Calculated properties

CdZn4S5 in R3m
functional: LAK
remark: doubtful: it includes the strain energy of another functional's geometry
formation energy from the elements: -1.04 eV/atom

Ge3Sn3N8 in P-6
functional: PBE
remark: doubtful: it includes the strain energy of another functional's geometry
formation energy from the elements: 0.20 eV/atom

Zn6SeTe5 in P-3m1
functional: PBE
formation energy from the elements: -0.19 eV/atom

ordered NaMg<sub>0.5</sub>Cd<sub>0.5</sub> in P6<sub>3</sub>/mmc
functional: PBE
formation energy from the elements: 0.00 eV/atom

InGa2AlP4 in Pm
functional: PET-OMAD-S (machine-learned potential)
formation energy from the elements: -0.38 eV/atom

La2V2O7 in Fd-3m
functional: PBEsol
formation energy from the elements: -2.97 eV/atom

TiCrSb in P-62m
functional: rev-vdW-DF2
remark: doubtful: it includes the strain energy of another functional's geometry
formation energy from the elements: -0.08 eV/atom

Pt<sub>5</sub>Ga<sub>3</sub> in Cmmm
functional: MACE-MPA-0 (machine-learned potential)
formation energy from the elements: -0.57 eV/atom

Ag6ZnSn in Pmm2
functional: PET-OMAD-S (machine-learned potential)
formation energy from the elements: -0.03 eV/atom

ordered Ge<sub>0.875</sub>Si<sub>0.125</sub> in P3m1
functional: LDA
formation energy from the elements: 0.01 eV/atom

PdSn in Pm-3m
functional: PBE
remark: doubtful: it includes the strain energy of another functional's geometry
formation energy from the elements: -0.33 eV/atom

GaInO<sub>3</sub> in R-3c
functional: revPBE
remark: doubtful: it includes the strain energy of another functional's geometry
formation energy from the elements: -1.42 eV/atom

VGeO<sub>4</sub> in Cmmm
functional: PBEsol
remark: doubtful: it includes the strain energy of another functional's geometry
formation energy from the elements: -2.10 eV/atom

CsNa<sub>5</sub>S<sub>6</sub> in Amm2
functional: LDA
formation energy from the elements: -0.89 eV/atom

WMn2Al in Fm-3m
functional: r2SCAN
remark: doubtful
formation energy from the elements: -0.10 eV/atom

ZrNbN2 in P-6
functional: SevenNet-l3i5 (machine-learned potential)
formation energy from the elements: -1.26 eV/atom

CoMn in Pm-3m
functional: PET-OMat-S (machine-learned potential)
formation energy from the elements: -0.06 eV/atom

monoclinic BGa2N4Y in Cm, monoclinic
functional: PBEsol
formation energy from the elements: -0.52 eV/atom

calcium hexaboride (CaB<sub>6</sub>) in Pm-3m
functional: LDA
formation energy from the elements: -0.39 eV/atom
observed: formation enthalpy = -28.6 kcal/mol, or -0.177 eV/atom (298 K)

ordered Hf<sub>0.5</sub>Zr<sub>0.5</sub>Cl<sub>4</sub> in P2
functional: PBE+D3(BJ)
formation energy from the elements: -1.93 eV/atom

Ag<sub>2</sub>Co<sub>7</sub>Sn<sub>3</sub> in P3m1
functional: WC
remark: doubtful: it includes the strain energy of another functional's geometry
formation energy from the elements: 0.21 eV/atom

ordered W<sub>0.5</sub>Mo<sub>0.5</sub>O<sub>3</sub> in P4mm
functional: PBEsol
formation energy from the elements: -2.11 eV/atom

B<sub>5</sub>AlSb<sub>6</sub> in Cm
functional: PBE
formation energy from the elements: 0.36 eV/atom

LaTiO3 in P-3m1
functional: PBE
formation energy from the elements: -2.89 eV/atom